Calculated properties

When the band of the bend of OH bonded to Si (mixed with the Si-O stretch of OH bonded to Si; motion of the slab's own bonds; one mode per cell) at the reacting site after the step O-HfBr3* + H → O-HfBr2* + HBr (earlier: HfBr4 binds at O-H and loses Br as HBr) on (101) surface of α-cristobalite SiO2 with 4.9 Q³ silanols/nm² (1.6 nm² cell) is calculated with PBEsol (remark: not checked against measurements; the product may have lower forms), the infrared intensity (per cell, field normal to the surface) is 53 km/mol.